First-principles data

CoIr2Mn in P4/mmm | PBEsol | elastic stiffness c11: 502.7 GPa | elastic stiffness c12: 193.1 GPa | elastic stiffness c13: 211.7 GPa | elastic stiffness c33: 463.1 GPa | elastic stiffness c44: 239.3 GPa | Voigt-Reuss-Hill Poisson ratio ν_VRH: 0.235
SnAlPd2 in P21/c, (2,2) superlattice | MACE-MPA-0 (machine-learned potential) | bulk elastic modulus: 95 GPa